HSE predicts that YMn2Al2C (P4/mmm) (remark: doubtful: the cell isn't fully relaxed) has a mean atomic volume of 14.6 Å³/atom.

r²SCAN gives BaCu₂GeS₄ (P3₁21) (under 1 GPa) a low-frequency dielectric constant of 10.2.

r2SCAN+D3(BJ) predicts that Cu₂SnCl₆ (R3) (+1.5% equibiaxial strain in (0001)) has a unit-cell parameter a of 6.450 Å, a lattice constant c of 17.53 Å, a ρ of 3.616 g/cm^3, a mean nearest-neighbour distance of 2.260 Å, a min. Cl–1NN distance of 2.227 Å and a first-shell Cl bond distance (max.) of 2.236 Å.

GGA-PBEsol predicts that TmBi₂S₄Br (P4/mmm) (remark: without LO-TO splitting) has a highest phonon wavenumber at q = 0 (without LO–TO splitting) of 278 cm⁻¹.